Calculated properties

[HSE06@PBE] Sn₃S₄Se₂, isolated sheet: theoretical direct gap Eg,dir = 1.734 eV
[DFT-HSE06] BiNbO₄ (C2/c): optical absorption threshold at 10 per micron = 3.931 eV, reflectivity at 589 nm = 18.11 %, index of refraction at 589 nm = 2.482, extinction coefficient k at 589 nm = 0.000, index of refraction at 193 nm = 2.630, extinction coefficient k at 193 nm = 1.358
[DFT (LDA)] CH6N3O4Re (P-1), at 4 GPa: theoretical band gap = 3.00 eV
[DFT-PBEsol] Co2B (I4/mcm), +1.2% biaxial strain in the (001) plane: strain component in the direction normal to (001) = -1.273 %
[MACE-MPA-0 (machine-learned potential)] Pb4TaNbO9 (P3c1): GH = 17.84 GPa, Hill Young's modulus EH = 47.42 GPa, elastic constant C11 = 134.2 GPa, elastic constant C12 = 92.74 GPa, elastic constant C13 = 32.15 GPa, elastic constant C33 = 25.38 GPa
[DFT-PBEsol] WCo₄Rh₄ (Cm), (100) plane strained biaxially by +1%: magnetic moment per atom = 0.64 μB per atom
[DFT-PBEsol] La₂ZnSb₄ (P4̄m2), in the Y₂ZnSb₄ lattice: electronic density of states near the Fermi level (within about 0.2 eV) = 0.339 states/eV per atom
[DFT-r2SCAN] Mg₅Y (P4/mmm): ρ = 2.427 g/cm^3, avg. NN distance rNN = 3.105 Å, a = 3.521 Å, c-axis lattice parameter = 11.61 Å, closest interatomic contact involving magnesium = 3.053 Å
[DFT-PBEsol] Zn₃SSe₂ (P3m1): electron effective mass = 0.12 mₑ
[DFT-HSE06] Rb2HfClBr5 (I4mm): theoretical band gap = 4.42 eV
[PET-OMat-S (machine-learned potential)] Ba₂AgIn₄Al₃ (P4̄m2) (remark: without LO-TO splitting): highest optical phonon frequency at Γ = 252 cm⁻¹
[DFT-PBEsol] AgCrTe2 (R-3m): bulk modulus B0 = 48 GPa